HSE06 + transition-state theory with a kT/h prefactor gives a Si dangling bond (backed by two Si and one Ge, a centre of the Pb family) near the interface of SiO$_{2}$ on fully strained Si$_{0.75}$Ge$_{0.25}$(001) (a$_{∥}$ = a_Si) (0.9 Å into the Si0.75Ge0.25 from interface 1, total charge +1, reaction: Si-H + H in a bond of the channel → bare Si + H2) (remark: one path at one site in one model; this method missed its lab check) a decadic logarithm of the ZPVE-corrected rate constant of the reverse reaction in s⁻¹ at 125 °C of 5.6 and a decadic logarithm of the ZPVE-corrected rate constant of the reverse reaction in s⁻¹ at 400 °C of 8.8.